{"compound": "gas-phase dissociative electron attachment e⁻ + Ta(NtBu)Br2 → Ta(NtBu)Br + Br⁻", "method": "PBE0-D3(BJ)//ωB97X-D3(BJ)", "remark": "not checked against measurements; a ground state's spin is unsure", "thermochemical threshold energy at 0 K [eV]": 1.42}
{"compound": "gaseous Hf(CF3)Cl3", "system": "name: trichloro(trifluoromethyl)hafnium", "method": "binary-encounter-Bethe (BEB) theory on Hartree-Fock orbitals with an ωB97M-V threshold", "remark": "not checked against measurements; Hartree-Fock's electronic state may differ from DFT's", "peak total electron-impact ionization cross section [Å²]": 15.7, "electron energy at the peak of the ionization cross section [eV]": 88}
{"compound": "gaseous Hf(MeCp)I3", "method": "PBE0-D3(BJ)", "shortest Hf-C distance (centre to ligand) [Å]": 2.453, "longest Hf-C distance (centre to ligand) [Å]": 2.478, "Hf-I distance (centre to ligand) [Å]": 2.713, "intrinsic atomic orbital charge on the central Hf [e]": 0.93, "Bader charge on the central Hf [e]": 2.09}
{"compound": "melt-quenched amorphous InGaZnO4 (quench rate 270 K/ps)", "system": "Zn atom (bonded to 5 O; to 6 O without the defect; 3.54 Å from the defect) at interstitial H (charge -1; as H on metal; nearest metals Zn at 1.6 Å, Ga at 2.4 Å, Ga at 2.6 Å, Zn at 3.3 Å and Zn at 3.4 Å)", "method": "HSE06 on r2SCAN geometries", "remark": "such values missed their lab check; a learned potential made the glass; usually not the lowest form at this charge; includes a lasting rearrangement of the glass", "quadrupole coupling C_Q of ⁶⁷Zn [MHz]": 13.4}